DFT results

[DFT-r2SCAN] TiSi₃C₄ (space group P3m1, No. 156), +1.6% uniaxial strain parallel to [0001] (remark: without LO-TO splitting): top optical phonon = 851 cm⁻¹
[DFT-r2SCAN] SbAsN6 (space group R3), +1.5% uniaxial strain along [11-20], other dimensions held (remark: without LO-TO splitting): top optical phonon = 890 cm⁻¹